Computed values

| Formula | System | Functional | Remark | Shortest bond from adsorbate N to surface Zr [Å] | Shortest N-H···F hydrogen bond length, from adsorbate H to acceptor F [Å] | Maximum change in N–H bond length upon adsorption [Å] |
|---|---|---|---|---|---|---|
| NH3 adsorbed on fluorinated monoclinic ZrO2(-111), with 18.0 F per nm² | coverage 0.75 per nm², intact | r²SCAN+rVV10 | the surface is metastable, as it has a lower form; a bond of the surface opens | 2.39 | 1.92 | 0.005 |